Q: What does DFT-PBEsol give for Zr substituting for Sc (site 2 of 4) in YSc4InN6 (space group Pm) (1 in 16)?
A: The substitution energy is -0.1 eV.

Q: What does DFT-HSE06 give for the (110) surface of TiNbWAl (space group P4mm) (9.2 Å film)?
A: The calculated band gap is 0.0 eV.

Task: estimate the MACE-MPA-0 (machine-learned potential) result for the Pt-Ni-Cu compound Pt₅Ni₄Cu (space group P4/mmm, No. 123).
Answer: bulk modulus 209 GPa

Task: estimate the DFT-HSE06 result for a neutral Se-on-Ti antisite in a sheet of Zr2TiSe6 (36-atom cell).
Answer: calculated widest gap near the Fermi level 1.139 eV and calculated gap between filled and empty levels 1.139 eV

Task: estimate the r2SCAN+SOC result for the Pt-In compound PtIn₅ (space group P2₁/m, No. 11).
Answer: density of states within about 0.4 eV of the Fermi level 0.379 states/eV per atom

Task: estimate the DFT-PBEsol result for a (001) slab of CoVO₄ (cobalt vanadium oxide) (space group C2/m, No. 12) (11.8-Å-thick slab).
Answer: surface energy 0.9 J/m2

Q: What does Hartree-Fock give for zinc-blende ZnTe?
A: The calculated widest gap near the Fermi level is 7.665 eV and the calculated gap between filled and empty levels is 7.665 eV.
Measurements on it find a band gap of 2.26 eV (298 K).

Q: What does r2SCAN+rVV10 give for a (001) slab of Cr₃C (chromium carbide) (space group Pnma, No. 62) (11.2-Å-thick slab)?
A: The surface energy is 3.4 J/m2.

Q: What does DFT-PBEsol give for a (100) slab of YbCuSb₂ (ytterbium copper antimonide) (space group P4/nmm, No. 129) (12.9-Å-thick slab)?
A: The surface energy is 0.9 J/m2.

Q: What does DFT (LDA) give for MgZrPdAg (space group F-43m) (remark: doubtful: it includes the strain energy of another functional's geometry)?
A: The formation energy is -0.4 eV/atom.

Q: What does DFT (LDA) give for the Sr-Mg-Y compound Sr₃Mg₄Y (space group P4/mmm, No. 123)?
A: The density of states within about 0.4 eV of the Fermi level is 0.897 states/eV per atom.

Q: What does EAM (force field) give for a (110) slab of Fe-Co-Pd compound Fe₂CoPd₃ (space group P4/mmm, No. 123) (11.2-Å-thick slab)?
A: The surface energy is 1.7 J/m2.

Q: What does DFT-PBEsol give for a neutral Pt vacancy in PtAg5 (space group P4/mmm) (24-atom cell)?
A: The density of states within about 0.4 eV of the Fermi level is 0.352 states/eV per atom.

Q: What does r2SCAN+D3(BJ)+SOC give for substitutional Ta on the Cu site in L12 PtCu₃ (1-in-24 replacement)?
A: The density of states within about 0.4 eV of the Fermi level is 0.312 states/eV per atom.

Task: estimate the HSE12 result for a (100) slab of YMn₂Si₂ (yttrium manganese silicide) (space group I4/mmm, No. 139) (7.7-Å-thick slab).
Answer: calculated band gap 0.0 eV

Q: What does DFT (LDA) give for Ni₄CuSe₈ (nickel copper selenide) (space group F-43m, No. 216)?
A: The calculated band gap is 0.0 eV.

Q: What does HSE12 give for the (0001) surface of CaAu3Zn3 (space group P63/m) (8.4 Å film) (remark: doubtful: it includes the strain energy of another functional's geometry)?
A: The surface energy is 0.9 J/m2.

Q: What does WC give for NiCu6Zn (space group P4/mmm)?
A: The density of states within about 0.4 eV of the Fermi level is 0.369 states/eV per atom.

Q: What does DFT (LDA) give for substitutional Cl on the Se site (site 1 of 7) in ordered PtSe₁.₇₅Te₀.₂₅ (space group P3m1, No. 156) (1-in-21 replacement)?
A: The density of states within about 0.4 eV of the Fermi level is 0.330 states/eV per atom.

Task: estimate the DFT-r2SCAN result for a (110) slab of Au-Ag-Ga compound Au₂Ag₇Ga₂ (space group C2/m, No. 12) (9.3-Å-thick slab).
Answer: density of states within about 0.2 eV of the Fermi level 0.325 states/eV per atom

Q: What does HSE12 give for Nb₃As₂P (space group Imm2, No. 44)?
A: The density of states within about 0.4 eV of the Fermi level is 0.151 states/eV per atom.

Q: What does DFT-HSE06 give for the (110) surface of ScPtAgZn (space group F-43m) (9.0 Å film) (remark: doubtful)?
A: The density of states within about 0.2 eV of the Fermi level is 0.349 states/eV per atom.

Task: estimate the r2SCAN+SOC result for Sc2Ni4GaGe3 (space group P-4m2).
Answer: density of states within about 0.4 eV of the Fermi level 0.578 states/eV per atom

Task: estimate the DFT-PBEsol result for HfZrW₂C₄ (hafnium zirconium tungsten carbide) (space group C2/m, No. 12).
Answer: elastic Debye temperature 609.4 K

Task: estimate the AM05 result for substitutional Zr on the Ca site in Ca-Mg-La compound CaMgLa₂ (space group P4/mmm, No. 123) (1-in-8 replacement) (remark: doubtful: it includes the strain energy of another functional's geometry).
Answer: substitution energy 0.8 eV

Task: estimate the PET-MAD-S 1.6 (machine-learned potential) result for Sc₅SiSeS₃ (space group Cm, No. 8).
Answer: bulk modulus 87 GPa

Q: What does DFT-HSE06 give for a (11-20) film of IrRhZn4Si2 (about 8 Å thick)?
A: The density of states within about 0.2 eV of the Fermi level is 0.201 states/eV per atom.

Q: What does DFT-HSE06 give for InGa₂Al₂N₅ (indium gallium aluminum nitride) (space group I4mm, No. 107)?
A: The calculated band gap is 1.6 eV.

Task: estimate the DFT-r2SCAN result for Ru₂Pt₂CuAgAl₁₂ (space group I4mm, No. 107).
Answer: density of states within about 0.4 eV of the Fermi level 0.324 states/eV per atom

Q: What does DFT-HSE06 give for a (111)-oriented film of Y₂Ni₆B (yttrium nickel boride) (thickness: approx. 9 Å, indexing: ordered cell, substitution: Er for outermost Y)?
A: The calculated band gap is 0.0 eV.

Task: estimate the HSE06+D3(BJ) result for a sheet of AgSb2F12 (space group P-1) (2 layers).
Answer: density of states within about 0.2 eV of the Fermi level 0.258 states/eV per atom

Task: estimate the DFT-HSE06 result for a neutral Ta vacancy in Ta-Pt-Ga compound TaPt₆Ga (space group P4/mmm, No. 123) (32-site supercell, all Δμ = 0 relative to the elemental phases) (remark: doubtful: it includes the strain energy of another functional's geometry).
Answer: formation energy 3.9 eV